1. monoclinic HfO2 in P21/c, F on O's site next to a vacancy of O, on the O site with 4 Hf neighbours at a mean 2.20 Å and the O site with 3 Hf neighbours at a mean 2.08 Å, net spin 0 μB at charge +1 and 1 μB at charge 0: DD-r2SCAN (remark: such values missed their lab check) Franck–Condon relaxation energy in charge state +1 after a vertical transition from charge state 0 0.90 eV, electron–phonon coupling strength (Huang–Rhys factor) in charge state +1, from the geometry of charge state 0 25, energy of the effective phonon mode at charge +1, 1D configuration coordinate for the +1/0 transition 29 meV, Franck–Condon relaxation energy in charge state 0 after a vertical transition from charge state +1 0.82 eV, electron–phonon coupling strength (Huang–Rhys factor) in charge state 0, from the geometry of charge state +1 22, energy of the effective phonon mode at charge 0, 1D configuration coordinate for the +1/0 transition 28 meV